Calculated properties

Si(111), with one H on each top Si atom, then modified (added HF: 0.9 per nm²), recoil ejection of SiF from the surface, kick along the outward normal to the group SiF as a whole, which has 3 Si-Si bonds to the surface and whose Si lies 1.63 Å below the highest atom, 1.15 nm² cell at 0 K, one trajectory after a recoil of 9.024 eV / r2SCAN molecular dynamics / potential energy change at 121.26 fs 7.81 eV